Computed values

| compound | space group | system | method | remark | result |
|---|---|---|---|---|---|
| wurtzite AlN | - | vacancy–Hf complex (V(Al)–Hf(Al)), minimum-energy configuration at every charge state | HSE06 | not checked against measurements | Ω_rel at q = 0 9.8 Å^3; biaxial strain coefficient of the formation energy, (001) plane, tensile strain positive, charge state q = 0 -355 meV/%; lowest slope of formation energy vs. tensile strain among defect orientations, uniaxial stress along [100], charge 0 -131 meV/%; dE_f/dε for uniaxial stress ∥ [100] (ε > 0 in tension, q = 0, max. over orientations) -124 meV/% |
| beta-Ga2O3 | - | interstitial Br, lowest-energy state along the hop path | r2SCAN | not checked against measurements | defect relaxation volume in charge state +1 at E_F = E_VBM 23.1 Å^3; trace of the relaxation volume tensor for q = +1, E_F at the CBM 30.3 Å^3 |
| 3C-SiC | F-43m | B on Si's site next to a vacancy of C, in its lowest form at each charge | HSE06 | not checked against measurements | defect relaxation volume in charge state +1 at E_F = E_VBM -6.9 Å^3; trace of the relaxation volume tensor for q = +1, E_F at the CBM -7.3 Å^3; dΔE_f/dε for (001) in-plane biaxial strain (positive in tension), q = +1, ε_F = 0 at the VBM 133 meV/%; strain sensitivity of the defect formation energy under [110] uniaxial tensile stress, signed minimum over orientations (q = +1, Fermi level at VBM) 15 meV/%; maximum strain derivative of the defect formation energy over orientations, uniaxial tension along [110], charge state +1, Fermi level at the VBM 125 meV/% |
| ferroelectric orthorhombic HfO2 | - | Zr at the Hf position, minimum-energy configuration at every charge state | r2SCAN | not checked against measurements | defect relaxation volume in charge state -1 at E_F = E_VBM 3.7 Å^3; trace of the relaxation volume tensor for q = -1, E_F at the CBM 1.9 Å^3 |
| alpha-Al2O3 | - | O–Si complex (O(i)–Si(Al)), minimum-energy configuration at every charge state | DD-r2SCAN | not checked against measurements | defect relaxation volume in charge state -1 at E_F = E_VBM 7.2 Å^3; trace of the relaxation volume tensor for q = -1, E_F at the CBM -0.8 Å^3; dΔE_f/dε for (001) in-plane biaxial strain (positive in tension), q = -1, ε_F = 0 at the VBM -370 meV/%; strain sensitivity of the defect formation energy under [100] uniaxial tensile stress, signed minimum over orientations (q = -1, Fermi level at VBM) -153 meV/%; maximum strain derivative of the defect formation energy over orientations, uniaxial tension along [100], charge state -1, Fermi level at the VBM -101 meV/% |
| zinc-blende SiGe | - | interstitial Ag, ordered alloy, at the energy minimum of the migration path | HSE06 | not checked against measurements | defect relaxation volume in charge state +1 at E_F = E_VBM 16.5 Å^3; trace of the relaxation volume tensor for q = +1, E_F at the CBM 13.7 Å^3 |
| monoclinic HfZrO4 | Pc | La at the Zr position, chemically ordered alloy, most stable configuration at every charge state | HSE06 | not checked against measurements | defect relaxation volume in charge state -1 at E_F = E_VBM 14.0 Å^3; trace of the relaxation volume tensor for q = -1, E_F at the CBM 12.2 Å^3; dΔE_f/dε for (001) in-plane biaxial strain (positive in tension), q = -1, ε_F = 0 at the VBM -254 meV/%; formation energy change per unit tensile strain under [100] uniaxial stress, q = -1, E_F at the valence band maximum -49 meV/% |
| α-quartz SiO2 | - | interstitial Au, lowest-energy state along the hop path | HSE06 | a rival form or path lies close; not checked against measurements | defect relaxation volume in charge state +1 at E_F = E_VBM 21.8 Å^3; trace of the relaxation volume tensor for q = +1, E_F at the CBM 38.6 Å^3 |
| hexagonal La2O3 | P-3m1 | Fe at the La position, minimum-energy configuration at every charge state | HSE06 | not checked against measurements | defect relaxation volume in charge state +2 at E_F = E_VBM -0.8 Å^3; trace of the relaxation volume tensor for q = +2, E_F at the CBM 0.9 Å^3 |
| monoclinic InGaZnO4 | P2/m | N–F complex (N(O)–F(O)), cation-ordered cell, minimum-energy defect configuration for every charge state | HSE06 | not checked against measurements | defect relaxation volume in charge state +1 at E_F = E_VBM 7.0 Å^3; trace of the relaxation volume tensor for q = +1, E_F at the CBM 10.7 Å^3 |
| diamond cubic Si | Fd-3m | interstitial Hf, in its lowest form at each charge | r2SCAN | the spin is unsure | Ω_rel at q = 0 11.1 Å^3; biaxial strain coefficient of the formation energy, (001) plane, tensile strain positive, charge state q = 0 -85 meV/%; lowest slope of formation energy vs. tensile strain among defect orientations, uniaxial stress along [110], charge 0 -41 meV/%; dE_f/dε for uniaxial stress ∥ [110] (ε > 0 in tension, q = 0, max. over orientations) -39 meV/% |
| tetragonal GeO2 | - | interstitial Ga, lowest-energy state along the hop path | r2SCAN | a rival form or path lies close; not checked against measurements | defect relaxation volume in charge state +3 at E_F = E_VBM 21.1 Å^3; trace of the relaxation volume tensor for q = +3, E_F at the CBM 45.8 Å^3 |
| cubic Ir | Fm-3m | Br at a vacancy trap site, Br adjacent to 12 Ir | r2SCAN | rough, from a coarse k-mesh | relaxation volume 5.6 Å^3 |
| Al₃Cu₂ | P3̄m1, no. 164 | Cl substituting for Al in an off-center position, Al(2d) site | r2SCAN | - | Ω_rel (supercell size: 180 sites) 12.5 Å^3; minimum interatomic distance between the defect atom and Cu 2.25 Å; displacement of the Cl defect atom from its site center 0.87 Å; QTAIM charge of the Cl defect atom -0.91 e |
| wurtzite GaN | - | H–O complex (H(i)–O(N)), minimum-energy configuration at every charge state | r2SCAN | the pair may not be bound; not checked against measurements | defect relaxation volume in charge state +2 at E_F = E_VBM 5.8 Å^3; trace of the relaxation volume tensor for q = +2, E_F at the CBM 17.3 Å^3; dΔE_f/dε for (001) in-plane biaxial strain (positive in tension), q = +2, ε_F = 0 at the VBM -158 meV/%; strain sensitivity of the defect formation energy under [100] uniaxial tensile stress, signed minimum over orientations (q = +2, Fermi level at VBM) -85 meV/%; maximum strain derivative of the defect formation energy over orientations, uniaxial tension along [100], charge state +2, Fermi level at the VBM -34 meV/% |
| B3 AlAs | - | vacancy on the As sublattice, minimum-energy configuration at every charge state | HSE06 | not checked against measurements | defect relaxation volume in charge state +1 at E_F = E_VBM -11.7 Å^3; trace of the relaxation volume tensor for q = +1, E_F at the CBM -15.1 Å^3; dΔE_f/dε for (001) in-plane biaxial strain (positive in tension), q = +1, ε_F = 0 at the VBM 58 meV/%; formation energy change per unit tensile strain under [110] uniaxial stress, q = +1, E_F at the valence band maximum 28 meV/% |